Simulation summary

compound; system; functional; remark; result
2×1 dimer-reconstructed diamond(100) surface, one H per dimer atom; etch step (*C)2(*CH)CH + Cl(g) → (*C)2(*CH)C• + HCl(g) (Cl• taking H), 1.01 nm² cell; HSE06-D3(BJ)//r2SCAN+rVV10 with a ωB97M-V cluster correction; "r2SCAN+rVV10 missed its lab check on barriers; no saddle was found; semilocal DFT tends to lower or remove radicals' barriers; the gas has taken charge in one state, which semilocal DFT tends to put too low"; activation barrier (from the adsorbed state) 0.70 eV
SiF3 adsorbed on Rh(100); -; rev-vdW-DF2; -; "net Bader charge on the adsorbate 0.11 e; work function change on adsorption (one adsorbate per 1.16 nm²) 0.57 eV; highest harmonic wavenumber of the adsorbate 859 cm-1"
SiO2(101) (α-cristobalite, 4.9 single silanols/nm²); band of the Ta-O stretch of OH bonded to Hf and Ta (one mode per cell) at the reacting site after the step Ta-O-H* + HfCl4 → Ta-O-HfCl3* + HCl (earlier: TaCl5 binds at O-H and loses Cl as HCl, then H2O replaces the grafted group's Cl with OH, releasing HCl (four times)), 1.6 nm² cell; rev-vdW-DF2; "such values missed their lab check in r2SCAN+rVV10; the product may have lower forms"; harmonic wavenumber 472 cm-1
bare (0001) face of beta-Si3N4; "surface Si atom (bonded to 3 N, and to C of the adsorbate; 0.3 Å below the adsorbate-free surface's top heavy atom) beside reacted Pt(MeCp)Me3 (split into C9H15Pt (on N and Si) and H (on N)), coverage 0.67 per nm²"; r2SCAN ΔSCF on r2SCAN+rVV10 geometries; "its lab check passed, but had no case like this; the surface is metastable, as it has a lower form; other products may be lower"; "core-level Si 2p3/2 binding energy (from the vacuum level of the adsorbate-free surface, calibrated to one measured line) 106.37 eV; core-level Si 2p3/2 binding-energy shift (relative to the substrate's own line) -0.44 eV; initial-state part of the Si 2p3/2 shift (relative to the substrate's own line) -0.33 eV; final-state (screening) part of the Si 2p3/2 shift (relative to the substrate's own line) -0.11 eV"